Calculated properties

ScKTe$_2$ (P$\bar{3}$m1) / DFT (LDA) / hole mass (harmonic mean over directions): 0.240 m_e
MgZnSn$_2$As$_4$ (I$\bar{4}$) / DFT (r2SCAN) / hole mass (harmonic mean over directions): 0.130 m_e
La$_2$Lu$_2$S$_4$TeSe (C2) / DFT (r2SCAN) (remark: doubtful) / hole mass (harmonic mean over directions): 1.016 m_e
Ga$_2$SSe$_2$ (I4$_1$md) / DFT (r2SCAN) / hole mass (harmonic mean over directions): 0.450 m_e
In$_5$P$_2$As$_3$ (R3m) / HLE16 / hole mass (harmonic mean over directions): 0.096 m_e
Li2BiAsO6 (C2) / DFT (r2SCAN) (remark: doubtful) / hole mass (harmonic mean over directions): 3.038 m_e
La$_2$SrSnO$_6$ (R$\bar{3}$) / DFT (PBEsol) / hole mass (harmonic mean over directions): 1.186 m_e / shear modulus (Hill average): 47.80 GPa / Young's modulus (Hill average): 122.8 GPa / elastic constant C11: 204.4 GPa / elastic constant C12: 91.71 GPa
Sc$_3$VO$_4$Cl$_4$ (Fmm2) / rVV10 (remark: doubtful) / hole mass (harmonic mean over directions): 8.348 m_e
In2Al3As3P2 (Imm2) / EV93 / hole mass (harmonic mean over directions): 0.279 m_e
KLi$_2$F$_3$ (Immm) / mBEEF (remark: doubtful) / hole mass (harmonic mean over directions): 2.573 m_e
SnPtS$_4$ (Imma) / MGGAC / hole mass (harmonic mean over directions): 0.734 m_e
In$_3$Al$_2$P$_2$As$_3$ (Imm2) / DFT (r2SCAN) / hole mass (harmonic mean over directions): 0.205 m_e
K$_2$Sr$_2$AsP (P$\bar{4}$m2) / DFT (r2SCAN) (remark: doubtful) / hole mass (harmonic mean over directions): 1.390 m_e
GaAl2P2Sb (Imm2) / DFT (LDA) / hole mass (harmonic mean over directions): 0.237 m_e / shear modulus (Hill average): 41.11 GPa / Young's modulus (Hill average): 104.7 GPa / Poisson's ratio (Hill average): 0.274 / Vickers hardness (empirical estimate): 6.208 GPa
LuZn3InO6 (R3m) / DFT (r2SCAN) / hole mass (harmonic mean over directions): 1.165 m_e
OsTlCl$_6$ (R$\bar{3}$m) / DFT (r2SCAN) / hole mass (harmonic mean over directions): 1.354 m_e / largest spin moment on one atom: 1.754 μB